Computed values

Task: estimate the PBE0 result for a neutral indium vacancy (V$_\text{In}$) in 2H-CuInO$_2$ (calculated in a cell of 32 atoms) (remark: doubtful).
Answer: calculated widest gap near the Fermi level 0.761 eV

Task: estimate the DFT-PBEsol result for a neutral native strontium interstitial (Sr$_\text{i}$) in SrMg$_2$N$_2$ in P$\bar{3}$m1 (calculated in a cell of 30 atoms) (remark: doubtful: the moment doesn't fit the electron count, so bands are partly filled on this k-mesh).
Answer: calculated widest gap near the Fermi level 1.474 eV and calculated gap between filled and empty levels 0.000 eV